Q: What does DFT (PBEsol) give for Mg₆Rh₃Sn in P4/mmm?
A: The net magnetization is 0.0 μ_B/atom.

Q: What does r²SCAN with the gap of HSE06, with independent particles give for B1 lead sulphide?
A: The optical constant k of the film at 365 nm is 3.22 and the Re(ñ) of the film at 365 nm is 4.65.

Task: estimate the hybrid DFT (HSE06) result for Zr₃W₄N₁₂ in P4/nbm.
Answer: theoretical band gap Eg 1.7 eV

Task: estimate the DFT (r2SCAN) result for Rh₃AgIn₄ in P4/mmm.
Answer: theoretical band gap Eg 0.0 eV

Q: What does DFT (r2SCAN) give for Bi₄Ti₃O₁₂ (BIT) in R3̄?
A: The theoretical smallest valence-to-conduction band separation at the same k-point is 2.48 eV.

Q: What does DFT (r2SCAN) give for a (110)-oriented MgAlIrS₄ surface in Imma?
A: The surface energy is 0.8 J/m².

Q: What does r²SCAN+rVV10 give for a (201̄)-oriented β-bismuth(I) iodide surface?
A: The VBM depth below vacuum is 5.5 eV.

Q: What does hybrid DFT (HSE06) give for MgAs2Se4 in C2/m?
A: The theoretical band gap Eg is 1.2 eV.

Task: estimate the DFT (r2SCAN) result for ScAl₂N₃ in Cmc2₁.
Answer: modulus of rigidity 88 GPa and elastic modulus 227 GPa

Task: estimate the DFT (r2SCAN) result for FePd₃ in I4/mmm.
Answer: maximum local magnetic moment 3.52 μ_B, magnetization 0.85 T, magnitude of the spin polarization at the Fermi level 33 % and magnetic energy difference ΔE = E_other − EFM (lowest-energy other order) 124 meV per magnetic atom
In experiments on FePd3 (Cu3Au type, Pm-3m), the ordered moment is 2.73 μB (for Fe, 300 K, neutron diffraction and magnetization). In experiments on FePd3 (phase not stated), the saturation moment per atom is 1.09 μB (atomically ordered, extrapolated to 0 K and infinite field, magnetic induction).

Task: estimate the rev-vdW-DF2 result for TlBi₂As₂ in R3̄m.
Answer: net magnetization 0.0 μ_B/atom

Q: What does DFT (r2SCAN) give for ZnGeN₂ (zinc germanium dinitride) in Pmc2₁ (temperature: 300)?
A: The r2SCAN Boltzmann-transport lattice thermal conductivity κl along the best-conducting direction at 300 K is 84.39 W/m·K, the lattice contribution to the thermal conductivity at 300 K (directional average, single isotope per element, r2SCAN + BTE) is 80.65 W/m·K, the four-phonon contribution to the total scattering rate of heat-carrying phonons at 300 K (BTE, r2SCAN) is 3.8 %, the mean free path above which phonons carry half of the heat at 300 K (Boltzmann transport, r²SCAN) is 414.6 nm, the BTE-calculated LTC along the a axis at 300 K using r2SCAN is 84.39 W/m·K and the lattice thermal cond. κ_latt ∥ b (T = 300 K, r2SCAN, Boltzmann eq.) is 59.91 W/m·K.